DFT results

When a (1 0 0) slab of Pd4AuSn [C2/m] (4.2 Å film) is calculated with rev-vdW-DF2 (remark: doubtful: it includes the strain energy of another functional's geometry), the surface energy is 1.68 J/m².
When a (11-20) slab of LaYSeS [R3m] (16.1 Å film) is calculated with DFT-LDA (remark: doubtful: it includes the strain energy of another functional's geometry), the surface energy is 1.21 J/m².
We ran r2SCAN meta-GGA on a (1 0 0) slab of URu2Si2 [I4/mmm] (8.2 Å film) (remark: not the ground state; doubtful) and found that its surface energy is 2.35 J/m².
When a (0 1 0) slab of InGa3PAs3 [P1] (8.1 Å film) is calculated with PET-OMat-S (machine-learned potential), the surface energy is 0.51 J/m².
When a (0 0 1) slab of MgScGa [Pnma] (16.6 Å film) is calculated with DFT-LDA (remark: doubtful: it includes the strain energy of another functional's geometry), the surface energy is 1.43 J/m².
When a (10-10) slab of YbNiAl [P-62m] (11.4 Å film) is calculated with HSE06 hybrid DFT (remark: doubtful: it includes the strain energy of another functional's geometry), the surface energy is 1.08 J/m².
We ran HSE06 hybrid DFT on the (10-11) surface of Ti2Au2C [R-3m] (10.5 Å film) (remark: doubtful: it includes the strain energy of another functional's geometry) and found that its surface energy is 1.65 J/m².
When a (1 0 0) slab of Hf5NbIn2 [I4/mmm] (10.8 Å film) is calculated with DFT (PBEsol), the surface energy is 1.71 J/m².
We ran SCAN+rVV10 on the (101) surface of TaAl [I41/amd] (10.7 Å film) (remark: doubtful: it includes the strain energy of another functional's geometry) and found that its surface energy is 2.38 J/m².
We ran r2SCAN+SOC on the (11-20) surface of CuIrS2 [R-3m] (10.7 Å film) and found that its surface energy is 1.06 J/m².
We ran r2SCAN meta-GGA on the (010) surface of CaYO4 [Cm] (5.6 Å film) and found that its surface energy is 1.05 J/m².
We ran MS2 on the (11-20) surface of PbSnPo2 [R-3m] (9.2 Å film) (remark: doubtful: it includes the strain energy of another functional's geometry) and found that its surface energy is 0.32 J/m².
When a (3 1 1) slab of NbIr3 [Pm-3m] (7.0 Å film) is calculated with BLYP (remark: doubtful: it includes the strain energy of another functional's geometry), the surface energy is 2.61 J/m².
When a (1 1 0) slab of BaPdCuGa2 [P4/nmm] (6.5 Å film) is calculated with DFT (PBEsol), the surface energy is 0.85 J/m².
We ran r2SCAN meta-GGA on the (010) surface of Sc6IrAg5 [Cmmm] (7.1 Å film) and found that its surface energy is 1.22 J/m².
When a (1 0 0) slab of SnHg3Se4 [I-42m] (12.5 Å film) is calculated with r2SCAN meta-GGA, the surface energy is 0.19 J/m².
When a (11-20) slab of Ga4BAs4Sb [R3m] (3.9 Å film) is calculated with BEEF-vdW (remark: doubtful: it includes the strain energy of another functional's geometry), the surface energy is 0.31 J/m².
We ran PET-OMat-S (machine-learned potential) on a (1 0 0) slab of PdNi4 [C2/m] (10.8 Å film) and found that its surface energy is 1.96 J/m².
We ran r2SCAN-L on the (001) surface of ScAgSe2 [P212121] (19.6 Å film) (remark: doubtful: it includes the strain energy of another functional's geometry) and found that its surface energy is 0.46 J/m².
When a (1 0 0) slab of YGa4 [Imma] (4.4 Å film) is calculated with r2SCAN meta-GGA, the surface energy is 0.91 J/m².
When a (10-11) slab of Y3Pd3Ag2 [P63/mcm] (4.4 Å film) is calculated with r2SCAN meta-GGA, the surface energy is 1.15 J/m².
When a (1 0 0) slab of CoNi5 [Cmmm] (10.4 Å film) is calculated with HSEsol (remark: doubtful: it includes the strain energy of another functional's geometry), the surface energy is 2.35 J/m².
When a (11-20) slab of LaYBi2 [R-3m] (4.5 Å film) is calculated with DFT-LDA (remark: doubtful: it includes the strain energy of another functional's geometry), the surface energy is 0.92 J/m².
We ran DFT (PBEsol) on a (0001) slab of Ti3AsSe3 [P63/m] (8.8 Å film) and found that its surface energy is 1.09 J/m².
When the (100) surface of SrMgPdSi2 [I-4m2] (4.2 Å film) is calculated with r2SCAN+rVV10, the surface energy is 1.10 J/m².
When the (100) surface of LaInO [P4/nmm] (8.1 Å film) is calculated with DFT (PBEsol), the surface energy is 0.72 J/m².
We ran r2SCAN meta-GGA on a (0 0 1) slab of rock-salt SrPo (16.9 Å film) and found that its surface energy is 0.31 J/m².
When the (110) surface of DyAg2In [Fm-3m] (4.9 Å film) is calculated with r2SCAN meta-GGA, the surface energy is 0.70 J/m².
We ran r2SCAN meta-GGA on a (0 0 1) slab of GaVO4 [C2/m] (12.4 Å film) and found that its surface energy is 0.44 J/m².
We ran HSE06 hybrid DFT on a (10-10) slab of AgMnSe2 [P-3m1] (9.8 Å film) (remark: doubtful: it includes the strain energy of another functional's geometry) and found that its surface energy is 0.28 J/m².
We ran r2SCAN+rVV10 on a (11-20) slab of Sc3C [R-3m] (9.8 Å film) (remark: doubtful: it includes the strain energy of another functional's geometry) and found that its surface energy is 1.70 J/m².
When a (10-10) slab of KIBr2 [R-3m] (9.1 Å film) is calculated with DFT (PBEsol), the surface energy is 0.10 J/m².